According to DFT (r2SCAN), an ultrathin sheet of WSe₂ (tungsten(IV) selenide) (two layers, parallel, Se over W) (remark: doubtful) has an electron affinity χ of 3.69 eV.

At the rev-vdW-DF2 level, an ultrathin sheet of MoTe₂ (molybdenum(IV) telluride) (two layers, turned 180°, Te over Te) shows an electron affinity χ of 4.01 eV.

According to PBE+D3(BJ), an ultrathin sheet of AsSbSe₂Te (two layers, turned 180°, Se over As) (remark: doubtful: the k-points may have missed a band edge, or a crossing of bands) has an electron affinity χ of 4.77 eV.

According to HSEsol, an ultrathin sheet of SnBiSbTe₄ (remark: doubtful) has an electron affinity χ of 4.42 eV.